DFT results

With AMSET (on r²SCAN's bands), we obtain for BaIn$_{2}$I$_{6}$ (R3) a μ$_{e}$ in the photodiode of 1.8 cm² V⁻¹ s⁻¹ and a mobility μ$_{p}$ of holes in the photodiode material of 0.9 cm² V⁻¹ s⁻¹.